First-principles data

DFT-r2SCAN predicts that an In atom (neighbours O at 2.09, 2.15, 2.15, 2.16 and 2.24 Å; nearest metal Zn at 2.99 Å; 5.34 Å from the defect) at an O vacancy (charge +1; the missing O was bonded to 3 In and 1 Zn; nearest metals Zn at 1.8 Å, In at 2.3 Å, In at 2.5 Å, In at 2.8 Å and In at 2.9 Å) in amorphous In-Ga-Zn-O (In:Ga:Zn = 5:1:6) (remark: a learned potential made the glass; it may ionize in a larger cell; this form is never the stable one in HSE06) has an atomic s spin population ρs in the PAW sphere of 0.004 electrons, a p-orbital spin population in the atom's PAW sphere of 0.002 electrons and a d-projected spin population within the atomic PAW sphere of 0.001 electrons.
HSE06 on r2SCAN geometries predicts that a Zn atom (neighbours O at 1.82, 1.91 and 2.13 Å; nearest metal Ga at 2.73 Å; 1.85 Å from the defect) at an O vacancy (charge +1; the missing O was bonded to 1 In and 3 Zn; nearest metals Zn at 1.9 Å, In at 1.9 Å, Zn at 2.3 Å, Zn at 2.5 Å and Zn at 3.5 Å) in amorphous In-Ga-Zn oxide (In:Ga:Zn = 1:1:2) (remark: a learned potential made the glass; this form is never the stable one in HSE06) has an atomic s spin population ρs in the PAW sphere of 0.017 electrons, a p-orbital spin population in the atom's PAW sphere of 0.037 electrons and a d-projected spin population within the atomic PAW sphere of 0.022 electrons.
LAK on r2SCAN geometries predicts that an O atom (neighbours Zn at 1.89 Å (which has 4 O), Ga at 1.93 Å (3 O), Zn at 2.10 Å (4 O), Zn at 2.11 Å (5 O); 3.66 Å from the defect) at an O vacancy holding one H (charge 0; as H on metal; the missing O was bonded to 2 Ga and 1 Zn; nearest metals Ga at 1.8 Å, Zn at 2.0 Å, Ga at 2.4 Å, Zn at 2.5 Å and Zn at 3.1 Å) in amorphous In-Ga-Zn-O (In:Ga:Zn = 1:3:6) (remark: a learned potential made the glass; it may ionize in a larger cell; this form is never the stable one in HSE06) has an atomic s spin population ρs in the PAW sphere of 0.006 electrons and a p-orbital spin population in the atom's PAW sphere of 0.064 electrons.
HSE06 on r2SCAN geometries predicts that a Ga atom (neighbours O at 1.84, 1.89, 1.94, 2.04 and 2.04 Å; nearest metal Zn at 2.83 Å; 4.02 Å from the defect) at an O vacancy holding one H (charge 0; as H on metal; the missing O was bonded to 2 Ga and 1 Zn; nearest metals Ga at 1.6 Å, Zn at 2.1 Å, Ga at 2.3 Å, Ga at 3.1 Å and Zn at 3.1 Å) in amorphous In-Ga-Zn-O (In:Ga:Zn = 1:2:1) (remark: a learned potential made the glass; this form is never the stable one in HSE06) has an atomic s spin population ρs in the PAW sphere of 0.001 electrons, a p-orbital spin population in the atom's PAW sphere of 0.002 electrons and a d-projected spin population within the atomic PAW sphere of 0.001 electrons.
DFT-r2SCAN gives an O atom (neighbours Ga at 1.98 Å (which has 5 O), Zn at 2.01 Å (3 O), In at 2.23 Å (6 O), In at 2.23 Å (6 O); 3.23 Å from the defect) at an O vacancy (charge +1; the missing O was bonded to 1 Ga and 3 Zn; nearest metals Zn at 1.8 Å, Zn at 1.9 Å, Zn at 2.6 Å, Ga at 3.0 Å and In at 3.4 Å) in amorphous InGaZnO4 (remark: a learned potential made the glass; this form is never the stable one in HSE06) an atomic s spin population ρs in the PAW sphere of 0.002 electrons and a p-orbital spin population in the atom's PAW sphere of 0.033 electrons.
HSE06 on r2SCAN geometries gives a Ga atom (neighbours O at 1.82, 1.84, 1.84 and 1.88 Å; nearest metal In at 3.05 Å; 4.82 Å from the defect) at an O vacancy (charge +1; the missing O was bonded to 2 In and 2 Ga; nearest metals Ga at 1.8 Å, Ga at 1.9 Å, In at 2.6 Å, In at 2.9 Å and Ga at 3.4 Å) in indium gallium oxide (amorphous, 2 In per 1 Ga) (remark: a learned potential made the glass; this form is never the stable one in HSE06) an atomic s spin population ρs in the PAW sphere of 0.004 electrons, a p-orbital spin population in the atom's PAW sphere of 0.005 electrons and a d-projected spin population within the atomic PAW sphere of 0.001 electrons.
DFT-r2SCAN gives an In atom (neighbours O at 2.08, 2.15, 2.18, 2.20, 2.26 and 2.31 Å; nearest metal Zn at 3.03 Å; 4.94 Å from the defect) at an O vacancy (charge +1; the missing O was bonded to 4 In; nearest metals In at 2.0 Å, In at 2.3 Å, In at 2.4 Å, In at 2.8 Å and Zn at 3.7 Å) in indium zinc oxide (amorphous, 2 In per 1 Zn) (remark: a learned potential made the glass; the structure isn't a minimum in HSE06; it may ionize in a larger cell; this form is never the stable one in HSE06) an atomic s spin population ρs in the PAW sphere of 0.002 electrons, a p-orbital spin population in the atom's PAW sphere of 0.000 electrons and a d-projected spin population within the atomic PAW sphere of 0.000 electrons.
DFT-r2SCAN predicts that an O atom (neighbours Ga at 1.92 Å (which has 4 O), Ga at 1.92 Å (3 O), Zn at 2.00 Å (4 O), Zn at 2.03 Å (5 O); 2.89 Å from the defect) at an O vacancy (charge +1; the missing O was bonded to 1 In, 1 Ga and 1 Zn; nearest metals Zn at 1.7 Å, Ga at 1.9 Å, In at 2.6 Å, Ga at 3.0 Å and Ga at 3.0 Å) in amorphous In-Ga-Zn oxide (In:Ga:Zn = 1:3:2) (remark: a learned potential made the glass; this form is never the stable one in HSE06) has an atomic s spin population ρs in the PAW sphere of 0.005 electrons and a p-orbital spin population in the atom's PAW sphere of 0.049 electrons.
LAK on r2SCAN geometries predicts that a Zn atom (neighbours O at 1.98, 2.02, 2.03 and 2.18 Å; nearest metal Zn at 2.92 Å; 2.1 Å from the defect) at an O vacancy (charge +1; the missing O was bonded to 4 Zn; nearest metals Zn at 1.9 Å, Zn at 2.1 Å, Zn at 2.3 Å, Zn at 2.4 Å and Zn at 3.4 Å) in amorphous In-Zn oxide (In:Zn = 1:3) (remark: a learned potential made the glass; the structure isn't a minimum in HSE06; it may ionize in a larger cell; this form is never the stable one in HSE06) has an atomic s spin population ρs in the PAW sphere of 0.010 electrons, a p-orbital spin population in the atom's PAW sphere of 0.011 electrons and a d-projected spin population within the atomic PAW sphere of 0.010 electrons.
DFT-r2SCAN predicts that a Zn atom (neighbours O at 1.90, 1.91, 2.04 and 2.06 Å; nearest metal Zn at 2.65 Å; 3.97 Å from the defect) at an O vacancy holding one H (charge 0; as H on metal; the missing O was bonded to 2 Ga and 2 Zn; nearest metals Ga at 1.8 Å, Zn at 2.6 Å, Zn at 2.8 Å, Zn at 3.3 Å and Ga at 3.4 Å) in amorphous Ga-Zn oxide (Ga:Zn = 1:2) (remark: a learned potential made the glass; this form is never the stable one in HSE06) has an atomic s spin population ρs in the PAW sphere of 0.001 electrons, a p-orbital spin population in the atom's PAW sphere of 0.001 electrons and a d-projected spin population within the atomic PAW sphere of 0.002 electrons.
HSE06 on r2SCAN geometries gives a Zn atom (neighbours O at 1.90, 1.95, 2.02 and 2.41 Å; nearest metal Zn at 2.74 Å; 3.15 Å from the defect) at an O vacancy holding one H (charge 0; as H on metal; the missing O was bonded to 4 Zn; nearest metals Zn at 1.5 Å, Zn at 2.3 Å, Zn at 2.9 Å, Zn at 3.1 Å and Zn at 3.2 Å) in amorphous In-Ga-Zn-O (In:Ga:Zn = 1:1:4) (remark: a learned potential made the glass; it may ionize in a larger cell; this form is never the stable one in HSE06) an atomic s spin population ρs in the PAW sphere of 0.009 electrons, a p-orbital spin population in the atom's PAW sphere of 0.007 electrons and a d-projected spin population within the atomic PAW sphere of 0.012 electrons.
HSE06 on r2SCAN geometries predicts that an O atom (neighbours In at 2.12 Å (which has 6 O), In at 2.14 Å (6 O), In at 2.18 Å (6 O); 2.84 Å from the defect) at an O vacancy (charge +1; the missing O was bonded to 2 In and 1 Ga; nearest metals Ga at 1.7 Å, In at 2.0 Å, In at 2.1 Å, In at 3.1 Å and Ga at 3.2 Å) in amorphous In-Ga-Zn-O (In:Ga:Zn = 4:2:3) (remark: a learned potential made the glass; this form is never the stable one in HSE06) has an atomic s spin population ρs in the PAW sphere of 0.006 electrons and a p-orbital spin population in the atom's PAW sphere of 0.044 electrons.
LAK on r2SCAN geometries gives an H atom (neighbours Ga at 1.63 Å (which has 3 O), In at 2.19 Å (4 O); nearest O at 2.57 and 2.79 Å) at an O vacancy holding one H (charge 0; as H on metal; the missing O was bonded to 1 In and 2 Ga; nearest metals In at 1.9 Å, Ga at 2.0 Å, Ga at 2.3 Å, Ga at 3.2 Å and Ga at 3.6 Å) in indium gallium oxide (amorphous, 1 In per 5 Ga) (remark: a learned potential made the glass; this form is never the stable one in HSE06) an atomic s spin population ρs in the PAW sphere of 0.040 electrons.
HSE06 on r2SCAN geometries gives an In atom (neighbours O at 2.07, 2.10, 2.10, 2.16 and 2.26 Å; nearest metal In at 3.17 Å; 5.02 Å from the defect) at an O vacancy (charge +1; the missing O was bonded to 1 In and 2 Ga; nearest metals In at 1.5 Å, Ga at 1.8 Å, Ga at 3.5 Å, Ga at 3.5 Å and In at 3.5 Å) in indium gallium oxide (amorphous, 1 In per 1 Ga) (remark: a learned potential made the glass; this form is never the stable one in HSE06) an atomic s spin population ρs in the PAW sphere of 0.002 electrons, a p-orbital spin population in the atom's PAW sphere of 0.002 electrons and a d-projected spin population within the atomic PAW sphere of 0.001 electrons.
HSE06 on r2SCAN geometries gives an O atom (neighbours Ga at 1.85 Å (which has 5 O), Ga at 1.90 Å (4 O), Ga at 1.93 Å (3 O); 3.27 Å from the defect) at an O vacancy (charge +1; the missing O was bonded to 3 Ga; nearest metals Ga at 1.7 Å, Ga at 2.4 Å, Zn at 3.3 Å, Zn at 3.4 Å and Ga at 3.5 Å) in gallium zinc oxide (amorphous, 2 Ga per 1 Zn) (remark: a learned potential made the glass; this form is never the stable one in HSE06) an atomic s spin population ρs in the PAW sphere of 0.007 electrons and a p-orbital spin population in the atom's PAW sphere of 0.051 electrons.
HSE06 on r2SCAN geometries gives a Zn atom (neighbours O at 1.88, 1.95, 1.97 and 2.08 Å; nearest metal Zn at 2.70 Å; 4.21 Å from the defect) at interstitial H (charge 0; as H on metal; nearest metals Zn at 1.8 Å, Zn at 1.8 Å, Zn at 2.6 Å, Zn at 2.7 Å and Zn at 3.1 Å) in gallium zinc oxide (amorphous, 1 Ga per 5 Zn) (remark: a learned potential made the glass; the structure isn't a minimum in HSE06; this form is never the stable one in HSE06) an atomic s spin population ρs in the PAW sphere of -0.002 electrons, a p-orbital spin population in the atom's PAW sphere of 0.001 electrons and a d-projected spin population within the atomic PAW sphere of 0.007 electrons.
HSE06 on r2SCAN geometries predicts that a Ga atom (neighbours O at 1.78, 1.88 and 1.93 Å; nearest metal Ga at 2.97 Å; 1.7 Å from the defect) with the most spin in its sphere at an O vacancy (charge +1; the missing O was bonded to 4 Ga; nearest metals Ga at 1.7 Å, Ga at 2.1 Å, Ga at 2.2 Å, Ga at 2.3 Å and Ga at 3.3 Å) in amorphous Ga2O3 (remark: a learned potential made the glass; this form is never the stable one in HSE06) has an atomic s spin population ρs in the PAW sphere of 0.139 electrons, a p-orbital spin population in the atom's PAW sphere of 0.126 electrons and a d-projected spin population within the atomic PAW sphere of 0.006 electrons.
LAK on r2SCAN geometries gives an In atom (neighbours O at 2.06, 2.07, 2.12 and 2.22 Å; nearest metal Ga at 2.98 Å; 1.81 Å from the defect) with the most spin in its sphere at an O vacancy (charge +1; the missing O was bonded to 4 In; nearest metals In at 1.8 Å, In at 2.1 Å, In at 2.2 Å, In at 2.6 Å and In at 3.6 Å) in amorphous In-Ga-Zn-O (In:Ga:Zn = 4:1:1) (remark: a learned potential made the glass; this form is never the stable one in HSE06) an atomic s spin population ρs in the PAW sphere of 0.066 electrons, a p-orbital spin population in the atom's PAW sphere of 0.065 electrons and a d-projected spin population within the atomic PAW sphere of 0.008 electrons.
DFT-r2SCAN predicts that an O atom (neighbours Ga at 1.85 Å (which has 5 O), Ga at 1.87 Å (2 O), Ga at 1.96 Å (6 O); 2.94 Å from the defect) at an O vacancy holding one H (charge 0; as H on metal; the missing O was bonded to 3 Ga; nearest metals Ga at 1.6 Å, Ga at 1.8 Å, Ga at 2.3 Å, Ga at 3.4 Å and Ga at 3.5 Å) in gallium zinc oxide (amorphous, 5 Ga per 1 Zn) (remark: a learned potential made the glass; this form is never the stable one in HSE06) has an atomic s spin population ρs in the PAW sphere of 0.006 electrons and a p-orbital spin population in the atom's PAW sphere of 0.044 electrons.
DFT-r2SCAN predicts that an In atom (neighbours O at 2.05, 2.07, 2.15 and 2.18 Å; nearest metal In at 3.14 Å; 5.0 Å from the defect) at an O vacancy holding one H (charge 0; as H on metal; the missing O was bonded to 1 In and 2 Zn; nearest metals Zn at 1.8 Å, Zn at 2.0 Å, In at 2.1 Å, In at 3.2 Å and Zn at 3.3 Å) in indium zinc oxide (amorphous, 1 In per 2 Zn) (remark: a learned potential made the glass; it may ionize in a larger cell; this form is never the stable one in HSE06) has an atomic s spin population ρs in the PAW sphere of 0.044 electrons, a p-orbital spin population in the atom's PAW sphere of 0.037 electrons and a d-projected spin population within the atomic PAW sphere of 0.015 electrons.
HSE06 on r2SCAN geometries gives an In atom (neighbours O at 2.13, 2.16, 2.20, 2.21, 2.23 and 2.36 Å; nearest metal Ga at 3.16 Å; 2.63 Å from the defect) at interstitial H (charge 0; as H on metal; nearest metals Ga at 1.9 Å, In at 2.4 Å, In at 2.5 Å, In at 2.6 Å and Ga at 2.9 Å) in amorphous In-Ga-Zn-O (In:Ga:Zn = 3:2:1) (remark: a learned potential made the glass; this form is never the stable one in HSE06) an atomic s spin population ρs in the PAW sphere of -0.002 electrons, a p-orbital spin population in the atom's PAW sphere of -0.003 electrons and a d-projected spin population within the atomic PAW sphere of -0.001 electrons.
DFT-r2SCAN predicts that an In atom (neighbours O at 2.03, 2.09, 2.10, 2.19 and 2.29 Å; nearest metal Zn at 3.12 Å; 4.39 Å from the defect) at an O vacancy (charge +1; the missing O was bonded to 3 Ga; nearest metals Ga at 1.8 Å, Ga at 2.4 Å, Ga at 2.8 Å, Ga at 2.9 Å and Ga at 3.1 Å) in amorphous In-Ga-Zn-O (In:Ga:Zn = 1:4:1) (remark: a learned potential made the glass; this form is never the stable one in HSE06) has an atomic s spin population ρs in the PAW sphere of 0.002 electrons, a p-orbital spin population in the atom's PAW sphere of 0.002 electrons and a d-projected spin population within the atomic PAW sphere of 0.001 electrons.
HSE06 on r2SCAN geometries predicts that a Zn atom (neighbours O at 1.91, 1.96 and 1.97 Å; nearest metal Zn at 2.85 Å; 2.38 Å from the defect) at an O vacancy holding one H (charge 0; as H on metal; the missing O was bonded to 1 Ga and 3 Zn; nearest metals Ga at 1.9 Å, Zn at 2.4 Å, Zn at 2.6 Å, Ga at 2.8 Å and Zn at 2.9 Å) in amorphous Ga-Zn oxide (Ga:Zn = 1:1) (remark: a learned potential made the glass; this form is never the stable one in HSE06) has an atomic s spin population ρs in the PAW sphere of 0.034 electrons, a p-orbital spin population in the atom's PAW sphere of 0.040 electrons and a d-projected spin population within the atomic PAW sphere of 0.008 electrons.
DFT-r2SCAN gives an In atom (neighbours O at 2.07, 2.09, 2.10, 2.17 and 2.38 Å; nearest metal Ga at 3.17 Å; 2.52 Å from the defect) at an O vacancy (charge +1; the missing O was bonded to 2 In and 2 Zn; nearest metals Zn at 1.9 Å, Zn at 2.0 Å, In at 2.4 Å, In at 2.5 Å and Ga at 3.3 Å) in amorphous In-Ga-Zn oxide (In:Ga:Zn = 2:1:1) (remark: a learned potential made the glass; it may ionize in a larger cell; this form is never the stable one in HSE06) an atomic s spin population ρs in the PAW sphere of 0.007 electrons, a p-orbital spin population in the atom's PAW sphere of -0.001 electrons and a d-projected spin population within the atomic PAW sphere of 0.000 electrons.